First-principles data

| Compound | Space group | System | Theory | Result |
|---|---|---|---|---|
| PdZrMoSe6 | Cm | - | MS1 | near-Fermi-level density of states (DOS, window half-width ≈ 0.2 eV) 0.228 states/eV per atom |
| (110)-oriented InNiGe surface | F-43m | 4.2 Å film | HSE06 | vacuum work function 4.5 eV |
| Nb3CN2 | R32 | Ta(Nb) (site 1 of 2), 1 in 24 | PBEsol | substitution energy E_sub 0.0 eV |
| WPd2Ag | P4/mmm | - | HSE12s | near-Fermi-level density of states (DOS, window half-width ≈ 0.2 eV) 0.409 states/eV per atom; mean magnitude of the group velocity on the Fermi surface 7.126 10⁵ m/s |